- ZnFe3N4 (P-43m): DFT (r2SCAN) calculated density 5.48 g/cm3, energy relative to the most stable decomposition products 68 meV per atom, cohesive energy of the solid 4.38 eV atom⁻¹, density of states at the Fermi energy 0.34 per eV per atom